Simulation summary

compound	space group	system	theory	atomic volume [Å^3/atom]
wurtzite Si₀.₅Ge₀.₅	-	(0001)-plane biaxial strain: +2.4%	PET-OMat-S (machine-learned potential)	22.9
Ti₄ZnInO₂	P-6m2	-	vdW-DF3-opt1	13.4